DFT results

* ZrTeSe4 (space group P2/m, no. 10): HSE06+D3 calculated bandgap energy 1.2 eV
* Hf5Te4 (space group I4/m), (110) surface, 7.5 Å film: PET-MAD-S 1.6 (machine-learned potential) surface energy γ 0.6 J m-2
* Hf5AlSn2 (space group C2/c, no. 15), neutral Vac_Al, 32-atom cell, from the pure elements: WC (remark: doubtful: it includes the strain energy of another functional's geometry) energy of formation 3.8 eV
* TaNb2Ge2 (space group P4/mbm), (100) surface, 10.2 Å film: WC N(E) within ~0.2 eV of E_F 0.570 states/eV per atom
* NiI3 (space group R-3, no. 148): LDA (remark: doubtful: the cells may differ in a second way, such as a distortion that only some of them made, so their differences needn't come from the stated change) N(E) within ~0.2 eV of E_F 1.012 states/eV per atom
* Ti3Co2Cu3 (space group P-62m), (10-10) surface, 5.6 Å film: r2SCAN+rVV10 work function 4.1 eV
* Zr2V3W (space group R-3m, no. 166), Nb_Zr, 12.5% Nb: r2SCAN+D3(BJ)-ATM N(E) within ~0.4 eV of E_F 1.300 states/eV per atom
* MgY4In3(100) (space group I4/mmm, no. 139), 10.5 Å film: PBEsol work function 3.7 eV
* Ni5Si(010) (space group Cmmm, no. 65), 15.3 Å film: r2SCAN magnetic moment 0.3 Bohr magnetons per atom
* Y3HfNi8 (space group R3m, no. 160), neutral Vac_Y (next to 12 Ni and 4 Y), 36-atom cell: WC N(E) within ~0.4 eV of E_F 0.809 states/eV per atom
* CoPd(0001) (space group R-3m, no. 166), 8.4 Å film: GAM work function 4.7 eV
* Ga2Al2AsSb3 (space group Pm, no. 6), S_As (next to 1 Al and 3 Ga), 1 in 4: WC (remark: doubtful: it includes the strain energy of another functional's geometry) energy of substitution 0.0 eV
* Hf2Zr3N5 (space group I4/mmm, no. 139): PET-MAD-S 1.6 (machine-learned potential) second-order elastic constant C44 95.82 GPa, isotropic Poisson ratio (VRH) 0.246, speed of sound (longitudinal, polycrystalline) 6.336 km s⁻¹, v_t (polycrystal) 3.679 km s⁻¹, Debye temperature (elastic) 531.6 K
* V2Sn (space group I4/mmm, no. 139): LDA N(E) within ~0.2 eV of E_F 0.706 states/eV per atom, mean Fermi velocity ⟨v_F⟩ 3.130 10⁵ m/s
* BeHgS2(11-20) (space group R3m, no. 160), 9.3 Å film: MS-PBEl (remark: doubtful: it includes the strain energy of another functional's geometry) surface energy γ 0.0 J m-2
* VAlO3(100) (space group P21/m, no. 11), 4.9 Å film: HISS (remark: not the ground state) valence band maximum below the vacuum level 6.9 eV
* Ba3Cu2O5(010) (space group Immm, no. 71), 4.0 Å film: WC valence band maximum below the vacuum level 2.9 eV
* VMo3N4 (space group P-6m2, no. 187): PBEsol volume 10 Å3/atom
* germanium nitride (Ge3N4) (space group I41/amd, no. 141), Nb_Ge (4-fold site), 1 in 12: TPSS (remark: doubtful: the moment doesn't fit the electron count, so bands are partly filled on this k-mesh) total magnetic moment per cell 0.750 μ_B, max. atomic spin moment m_s 0.526 μ_B
* ThCuAsO (space group P4/nmm, no. 129): r2SCAN volume 17 Å3/atom
* Ca2Hf3O8 (space group C2/m), (110) surface, 10.9 Å film: PBEsol surface energy γ 1.2 J m-2
* UMoC2 (space group Pnma), (001) surface, 16.5 Å film: SG4 work function 4.6 eV
* TiAg2Al(110) (space group P4/mmm, no. 123), 6.3 Å film: r2SCAN magnetic moment 0.4 Bohr magnetons per atom
* Hf3Zr2Nb2N7 (space group R3m), Bi substituting for Nb (site 2 of 2), 16.7% Bi: PBEsol N(E) within ~0.4 eV of E_F 0.329 states/eV per atom
* CaIrNiP2 (space group I-4m2), (100) surface, 9.9 Å film: optB88-vdW work function 3.9 eV
* Ti8Ta6Al (space group R-3, no. 148): SG4 N(E) within ~0.4 eV of E_F 1.291 states/eV per atom
* HfAg, (001) thin film, about 13 Å thick, with Ti for the outermost Hf: PBEsol+SOC N(E) within ~0.2 eV of E_F 0.737 states/eV per atom, max. atomic spin moment m_s 0.985 μ_B, max. abs. orbital moment on a single atom 0.018 μ_B
* strontium orthostannate (Sr2SnO4) (space group Cmce, no. 64), Rh_Sn, 1 in 4: LDA (remark: doubtful: it includes the strain energy of another functional's geometry) energy of substitution 3.1 eV
* TaNb2WCo8 (space group P3m1, no. 156), vanadium-for-Nb substitution (next to 12 Co, 1 Nb and 3 W), 1 in 6: r2SCAN N(E) within ~0.4 eV of E_F 1.417 states/eV per atom
* Fe2Pt2Ni5(100) (space group C2/m, no. 12), 12.0 Å film: r2SCAN average distance from each atom to its closest neighbor 2.459 Å, extent of the slab's atomic coordinates along the surface normal 10.40 Å, closest atom–atom distance 2.415 Å
* TiPt2Se3Te3 (space group P3m1, no. 156): HSE06+D3(BJ) max. atomic spin moment m_s 0.274 μ_B
* Ru3Co2Ni (space group P3m1, no. 156): PBEsol magnetic moment 0.6 Bohr magnetons per atom